DFT results

At the r²SCAN + T-matrix and Boltzmann transport level, interstitial Ar in diamond cubic Si (space group Fd-3m) (neutral, 1e20 defects/cm³) (remark: this method missed its lab check) shows an average inverse relaxation time for phonon-defect scattering at 1 THz (force-constant change ΔK only) of 0.064 ns⁻¹, an average inverse relaxation time for phonon-defect scattering at 1.5 THz (force-constant change ΔK only) of 0.33 ns⁻¹, an average inverse relaxation time for phonon-defect scattering at 2 THz (force-constant change ΔK only) of 1.1 ns⁻¹, an average inverse relaxation time for phonon-defect scattering at 3 THz (force-constant change ΔK only) of 8.1 ns⁻¹, an average inverse relaxation time for phonon-defect scattering at 4 THz (force-constant change ΔK only) of 68 ns⁻¹ and an average inverse relaxation time for phonon-defect scattering at 6 THz (force-constant change ΔK only) of 140 ns⁻¹.

At the PBEsol (partly with r²SCAN force constants) + T-matrix and Boltzmann transport level, an As-on-Ga substitution (As_Ga) in beta-gallium(III) oxide (1×10²⁰ defects per cm³ on octahedral gallium sites, each of charge +2, ignoring scattering by free electrons and holes) (remark: the same calculation in r2SCAN missed its lab check on dopants that give free carriers; the defect's scattering is probably a little low) shows an average inverse relaxation time for phonon-defect scattering at 1.5 THz (force-constant change ΔK only) of 0.82 ns⁻¹, an average inverse relaxation time for phonon-defect scattering at 2 THz (force-constant change ΔK only) of 4.9 ns⁻¹, an average inverse relaxation time for phonon-defect scattering at 3 THz (force-constant change ΔK only) of 18 ns⁻¹, an average inverse relaxation time for phonon-defect scattering at 4 THz (force-constant change ΔK only) of 45 ns⁻¹ and an average inverse relaxation time for phonon-defect scattering at 6 THz (force-constant change ΔK only) of 63 ns⁻¹.

At the HSE06 (partly with r²SCAN force constants) + T-matrix and Boltzmann transport level, Ge on C's site in 4H-SiC (space group P63mc) (4H polytype, hexagonal (h) C site, neutral, 1e20 defects/cm³) (remark: the same calculation in r2SCAN missed its lab check) shows an average inverse relaxation time for phonon-defect scattering at 2 THz (force-constant change ΔK only) of 0.077 ns⁻¹, an average inverse relaxation time for phonon-defect scattering at 3 THz (force-constant change ΔK only) of 0.40 ns⁻¹, an average inverse relaxation time for phonon-defect scattering at 4 THz (force-constant change ΔK only) of 1.4 ns⁻¹, an average inverse relaxation time for phonon-defect scattering at 6 THz (force-constant change ΔK only) of 10 ns⁻¹, an average inverse relaxation time for phonon-defect scattering at 8 THz (force-constant change ΔK only) of 120 ns⁻¹ and an average inverse relaxation time for phonon-defect scattering at 12 THz (force-constant change ΔK only) of 74 ns⁻¹.

At the HSE06 (partly with r²SCAN force constants) + T-matrix and Boltzmann transport level, As on B's site in zinc-blende BP (space group F-43m) (charge +2, no free-carrier scattering, 1e20 defects/cm³) (remark: the same calculation in r2SCAN missed its lab check on dopants that give free carriers; from a small supercell, whose images affect the defect strongly) shows an average inverse relaxation time for phonon-defect scattering at 1.5 THz (force-constant change ΔK only) of 0.011 ns⁻¹, an average inverse relaxation time for phonon-defect scattering at 2 THz (force-constant change ΔK only) of 0.035 ns⁻¹, an average inverse relaxation time for phonon-defect scattering at 3 THz (force-constant change ΔK only) of 0.20 ns⁻¹, an average inverse relaxation time for phonon-defect scattering at 4 THz (force-constant change ΔK only) of 0.78 ns⁻¹, an average inverse relaxation time for phonon-defect scattering at 6 THz (force-constant change ΔK only) of 9.0 ns⁻¹ and an average inverse relaxation time for phonon-defect scattering at 8 THz (force-constant change ΔK only) of 58 ns⁻¹.

According to r²SCAN + T-matrix and Boltzmann transport, a Ni-on-In substitution (Ni_In) in bixbyite indium(III) oxide (space group Ia3̄) (S₆ site of the In sublattice, net charge +1, 1x10^20 defects per cm^3, ignoring scattering by free electrons and holes) (remark: this method missed its lab check on dopants that give free carriers; the defect's scattering is probably a little low; the change in the bonds probably reaches beyond the atoms calculated) has an average inverse relaxation time for phonon-defect scattering at 0.5 THz (force-constant change ΔK only) of 0.021 ns⁻¹, an average inverse relaxation time for phonon-defect scattering at 1 THz (force-constant change ΔK only) of 0.27 ns⁻¹, an average inverse relaxation time for phonon-defect scattering at 1.5 THz (force-constant change ΔK only) of 1.2 ns⁻¹, an average inverse relaxation time for phonon-defect scattering at 2 THz (force-constant change ΔK only) of 3.6 ns⁻¹, an average inverse relaxation time for phonon-defect scattering at 3 THz (force-constant change ΔK only) of 27 ns⁻¹ and an average inverse relaxation time for phonon-defect scattering at 4 THz (force-constant change ΔK only) of 46 ns⁻¹.

According to r²SCAN + T-matrix and Boltzmann transport, a Cl-on-As substitution (Cl_As) in ZB gallium(III) arsenide (1E20 defects/cc, defect charge +2, free-carrier scattering off) (remark: this method missed its lab check on dopants that give free carriers; the defect's scattering is probably a little low; rough, as a distortion around the defect is nearly unstable) has an average inverse relaxation time for phonon-defect scattering at 0.5 THz (force-constant change ΔK only) of 0.18 ns⁻¹, an average inverse relaxation time for phonon-defect scattering at 1 THz (force-constant change ΔK only) of 5.4 ns⁻¹, an average inverse relaxation time for phonon-defect scattering at 1.5 THz (force-constant change ΔK only) of 190 ns⁻¹, an average inverse relaxation time for phonon-defect scattering at 2 THz (force-constant change ΔK only) of 25 ns⁻¹, an average inverse relaxation time for phonon-defect scattering at 3 THz (force-constant change ΔK only) of 28 ns⁻¹ and an average inverse relaxation time for phonon-defect scattering at 4 THz (force-constant change ΔK only) of 120 ns⁻¹.

According to r²SCAN + T-matrix and Boltzmann transport, interstitial Au in diamond-cubic Ge (space group Fd-3m) (charge +1, no free-carrier scattering, 1e20 defects/cm³) (remark: this method missed its lab check on dopants that give free carriers; rough, as an atom is too loosely held to be harmonic) has an average inverse relaxation time for phonon-defect scattering at 0.5 THz (force-constant change ΔK only) of 0.054 ns⁻¹, an average inverse relaxation time for phonon-defect scattering at 1 THz (force-constant change ΔK only) of 1.1 ns⁻¹, an average inverse relaxation time for phonon-defect scattering at 1.5 THz (force-constant change ΔK only) of 21 ns⁻¹, an average inverse relaxation time for phonon-defect scattering at 2 THz (force-constant change ΔK only) of 88 ns⁻¹, an average inverse relaxation time for phonon-defect scattering at 3 THz (force-constant change ΔK only) of 87 ns⁻¹ and an average inverse relaxation time for phonon-defect scattering at 4 THz (force-constant change ΔK only) of 95 ns⁻¹.

At the r²SCAN + T-matrix and Boltzmann transport level, an interstitial Si atom (Siᵢ) in ZB indium(III) phosphide (1E20 defects/cc, defect charge +2, free-carrier scattering off) (remark: this method missed its lab check on dopants that give free carriers; the defect's scattering is probably a little low) shows an average inverse relaxation time for phonon-defect scattering at 0.5 THz (force-constant change ΔK only) of 0.010 ns⁻¹, an average inverse relaxation time for phonon-defect scattering at 1 THz (force-constant change ΔK only) of 0.58 ns⁻¹, an average inverse relaxation time for phonon-defect scattering at 1.5 THz (force-constant change ΔK only) of 17 ns⁻¹, an average inverse relaxation time for phonon-defect scattering at 2 THz (force-constant change ΔK only) of 72 ns⁻¹ and an average inverse relaxation time for phonon-defect scattering at 3 THz (force-constant change ΔK only) of 130 ns⁻¹.

According to r²SCAN + T-matrix and Boltzmann transport, a C-on-Al substitution (C_Al) in zinc-blende aluminum arsenide (1E20 defects/cc, defect charge -1, free-carrier scattering off) (remark: this method missed its lab check on dopants that give free carriers; the defect's scattering is probably a little low) has an average inverse relaxation time for phonon-defect scattering at 0.5 THz (force-constant change ΔK only) of 0.046 ns⁻¹, an average inverse relaxation time for phonon-defect scattering at 1 THz (force-constant change ΔK only) of 0.84 ns⁻¹, an average inverse relaxation time for phonon-defect scattering at 1.5 THz (force-constant change ΔK only) of 5.3 ns⁻¹, an average inverse relaxation time for phonon-defect scattering at 2 THz (force-constant change ΔK only) of 23 ns⁻¹, an average inverse relaxation time for phonon-defect scattering at 3 THz (force-constant change ΔK only) of 35 ns⁻¹ and an average inverse relaxation time for phonon-defect scattering at 4 THz (force-constant change ΔK only) of 35 ns⁻¹.

According to PBEsol (partly with r²SCAN force constants) + T-matrix and Boltzmann transport, an Y-on-Si substitution (Y_Si) in β-silicon nitride (space group P6₃/m) (1E20 defects/cc, defect charge -1, free-carrier scattering off) (remark: the same calculation in r2SCAN missed its lab check on dopants that give free carriers; the defect's scattering is probably a little low; this method makes the pure crystal's conductivity far too high) has an average inverse relaxation time for phonon-defect scattering at 2 THz (force-constant change ΔK only) of 5.1 ns⁻¹, an average inverse relaxation time for phonon-defect scattering at 3 THz (force-constant change ΔK only) of 58 ns⁻¹, an average inverse relaxation time for phonon-defect scattering at 4 THz (force-constant change ΔK only) of 220 ns⁻¹, an average inverse relaxation time for phonon-defect scattering at 6 THz (force-constant change ΔK only) of 230 ns⁻¹, an average inverse relaxation time for phonon-defect scattering at 8 THz (force-constant change ΔK only) of 190 ns⁻¹ and an average inverse relaxation time for phonon-defect scattering at 12 THz (force-constant change ΔK only) of 120 ns⁻¹.

According to r²SCAN + T-matrix and Boltzmann transport, a B-on-Ga substitution (B_Ga) in alpha-gallium(III) nitride (neutral, defect concentration 1 × 10²⁰ cm⁻³) (remark: this method missed its lab check) has an average inverse relaxation time for phonon-defect scattering at 1 THz (force-constant change ΔK only) of 0.018 ns⁻¹, an average inverse relaxation time for phonon-defect scattering at 1.5 THz (force-constant change ΔK only) of 0.096 ns⁻¹, an average inverse relaxation time for phonon-defect scattering at 2 THz (force-constant change ΔK only) of 0.33 ns⁻¹, an average inverse relaxation time for phonon-defect scattering at 3 THz (force-constant change ΔK only) of 2.1 ns⁻¹, an average inverse relaxation time for phonon-defect scattering at 4 THz (force-constant change ΔK only) of 9.9 ns⁻¹ and an average inverse relaxation time for phonon-defect scattering at 6 THz (force-constant change ΔK only) of 39 ns⁻¹.

According to r²SCAN + T-matrix and Boltzmann transport, a Sb-on-Zn substitution (Sb_Zn) in B4 zinc(II) oxide (1E20 defects/cc, defect charge +3, free-carrier scattering off) (remark: this method missed its lab check on dopants that give free carriers; the defect's scattering is probably a little low; the change in the bonds probably reaches beyond the atoms calculated) has an average inverse relaxation time for phonon-defect scattering at 1.5 THz (force-constant change ΔK only) of 45 ns⁻¹, an average inverse relaxation time for phonon-defect scattering at 2 THz (force-constant change ΔK only) of 55 ns⁻¹, an average inverse relaxation time for phonon-defect scattering at 3 THz (force-constant change ΔK only) of 100 ns⁻¹ and an average inverse relaxation time for phonon-defect scattering at 4 THz (force-constant change ΔK only) of 89 ns⁻¹.

At the HSE06 (partly with r²SCAN force constants) + T-matrix and Boltzmann transport level, Zn on Ge's site in zinc-blende GeSi (space group F-43m) (ordered model, charge -2, no free-carrier scattering, 1e20 defects/cm³) (remark: the same calculation in r2SCAN missed its lab check on dopants that give free carriers; the real, disordered material conducts heat much less well) shows an average inverse relaxation time for phonon-defect scattering at 0.5 THz (force-constant change ΔK only) of 0.0064 ns⁻¹, an average inverse relaxation time for phonon-defect scattering at 1 THz (force-constant change ΔK only) of 0.10 ns⁻¹, an average inverse relaxation time for phonon-defect scattering at 1.5 THz (force-constant change ΔK only) of 0.60 ns⁻¹, an average inverse relaxation time for phonon-defect scattering at 2 THz (force-constant change ΔK only) of 3.2 ns⁻¹, an average inverse relaxation time for phonon-defect scattering at 3 THz (force-constant change ΔK only) of 62 ns⁻¹ and an average inverse relaxation time for phonon-defect scattering at 4 THz (force-constant change ΔK only) of 40 ns⁻¹.

According to HSE06 (partly with r²SCAN force constants) + T-matrix and Boltzmann transport, a Ti-on-In substitution (Ti_In) in cubic indium(III) arsenide (space group F4̄3m) (1E20 defects/cc, defect charge +1, free-carrier scattering off) (remark: the same calculation in r2SCAN missed its lab check on dopants that give free carriers; the defect's scattering is probably a little low) has an average inverse relaxation time for phonon-defect scattering at 0.5 THz (force-constant change ΔK only) of 0.091 ns⁻¹, an average inverse relaxation time for phonon-defect scattering at 1 THz (force-constant change ΔK only) of 2.8 ns⁻¹, an average inverse relaxation time for phonon-defect scattering at 1.5 THz (force-constant change ΔK only) of 21 ns⁻¹ and an average inverse relaxation time for phonon-defect scattering at 2 THz (force-constant change ΔK only) of 52 ns⁻¹.

According to PBEsol (partly with r²SCAN force constants) + T-matrix and Boltzmann transport, a Be-on-Mg substitution (Be_Mg) in periclase (magnesia) (neutral charge state, relaxed off-site Be, defect density 1e20 cm^-3) (remark: the same calculation in r2SCAN missed its lab check) has an average inverse relaxation time for phonon-defect scattering at 2 THz (force-constant change ΔK only) of 0.79 ns⁻¹, an average inverse relaxation time for phonon-defect scattering at 3 THz (force-constant change ΔK only) of 5.4 ns⁻¹, an average inverse relaxation time for phonon-defect scattering at 4 THz (force-constant change ΔK only) of 39 ns⁻¹, an average inverse relaxation time for phonon-defect scattering at 6 THz (force-constant change ΔK only) of 140 ns⁻¹, an average inverse relaxation time for phonon-defect scattering at 8 THz (force-constant change ΔK only) of 80 ns⁻¹ and an average inverse relaxation time for phonon-defect scattering at 12 THz (force-constant change ΔK only) of 120 ns⁻¹.

At the PBEsol (partly with r²SCAN force constants) + T-matrix and Boltzmann transport level, a Ta-on-Al substitution (Ta_Al) in alpha-aluminum oxide (1E20 defects/cc, defect charge +2, free-carrier scattering off) (remark: the same calculation in r2SCAN missed its lab check on dopants that give free carriers; the defect's scattering is probably a little low) shows an average inverse relaxation time for phonon-defect scattering at 2 THz (force-constant change ΔK only) of 0.48 ns⁻¹, an average inverse relaxation time for phonon-defect scattering at 3 THz (force-constant change ΔK only) of 2.7 ns⁻¹, an average inverse relaxation time for phonon-defect scattering at 4 THz (force-constant change ΔK only) of 10 ns⁻¹, an average inverse relaxation time for phonon-defect scattering at 6 THz (force-constant change ΔK only) of 140 ns⁻¹, an average inverse relaxation time for phonon-defect scattering at 8 THz (force-constant change ΔK only) of 140 ns⁻¹ and an average inverse relaxation time for phonon-defect scattering at 12 THz (force-constant change ΔK only) of 170 ns⁻¹.

At the PBEsol (partly with r²SCAN force constants) + T-matrix and Boltzmann transport level, Te at a substitutional site (Te_C) in diamond (carbon) (1E20 defects/cc, defect charge +2, free-carrier scattering off) (remark: the same calculation in r2SCAN missed its lab check on dopants that give free carriers; from a small supercell, whose images affect the defect strongly) shows an average inverse relaxation time for phonon-defect scattering at 4 THz (force-constant change ΔK only) of 0.22 ns⁻¹, an average inverse relaxation time for phonon-defect scattering at 6 THz (force-constant change ΔK only) of 1.2 ns⁻¹, an average inverse relaxation time for phonon-defect scattering at 8 THz (force-constant change ΔK only) of 4.5 ns⁻¹, an average inverse relaxation time for phonon-defect scattering at 12 THz (force-constant change ΔK only) of 39 ns⁻¹, an average inverse relaxation time for phonon-defect scattering at 16 THz (force-constant change ΔK only) of 170 ns⁻¹ and an average inverse relaxation time for phonon-defect scattering at 24 THz (force-constant change ΔK only) of 84 ns⁻¹.

At the HSE06 (partly with r²SCAN force constants) + T-matrix and Boltzmann transport level, P on Zn's site in ZnInGaO4 (space group R3m) (ordered model, charge +3, no free-carrier scattering, 1e20 defects/cm³) (remark: the same calculation in r2SCAN missed its lab check on dopants that give free carriers; the defect's scattering is probably a little low; the real, disordered material conducts heat much less well) shows an average inverse relaxation time for phonon-defect scattering at 0.5 THz (force-constant change ΔK only) of 0.17 ns⁻¹, an average inverse relaxation time for phonon-defect scattering at 1 THz (force-constant change ΔK only) of 3.0 ns⁻¹, an average inverse relaxation time for phonon-defect scattering at 1.5 THz (force-constant change ΔK only) of 19 ns⁻¹, an average inverse relaxation time for phonon-defect scattering at 2 THz (force-constant change ΔK only) of 88 ns⁻¹, an average inverse relaxation time for phonon-defect scattering at 3 THz (force-constant change ΔK only) of 110 ns⁻¹ and an average inverse relaxation time for phonon-defect scattering at 4 THz (force-constant change ΔK only) of 130 ns⁻¹.

At the HSE06 (partly with r²SCAN force constants) + T-matrix and Boltzmann transport level, a P-on-As substitution (P_As) in cubic boron arsenide (space group F4̄3m) (neutral, defect concentration 1 × 10²⁰ cm⁻³) (remark: the same calculation in r2SCAN missed its lab check) shows an average inverse relaxation time for phonon-defect scattering at 1.5 THz (force-constant change ΔK only) of 0.0018 ns⁻¹, an average inverse relaxation time for phonon-defect scattering at 2 THz (force-constant change ΔK only) of 0.0065 ns⁻¹, an average inverse relaxation time for phonon-defect scattering at 3 THz (force-constant change ΔK only) of 0.055 ns⁻¹, an average inverse relaxation time for phonon-defect scattering at 4 THz (force-constant change ΔK only) of 0.41 ns⁻¹, an average inverse relaxation time for phonon-defect scattering at 6 THz (force-constant change ΔK only) of 3.2 ns⁻¹ and an average inverse relaxation time for phonon-defect scattering at 8 THz (force-constant change ΔK only) of 1.3 ns⁻¹.